Computed values

With HSE06 on r2SCAN geometries, we obtain for a Ga atom (bonded to 4 O; 2.79 Å from the defect) at interstitial H (charge -1; as H on metal; nearest metals Zn at 1.6 Å, Zn at 1.7 Å, Ga at 2.5 Å, Ga at 2.8 Å and In at 3.5 Å) in glassy InGaZnO4 (remark: such values missed their lab check; a learned potential made the glass; usually not the lowest form at this charge; includes a lasting rearrangement of the glass) a quadrupole interaction constant C_Q of the ⁷¹Ga nucleus of 26.4 MHz.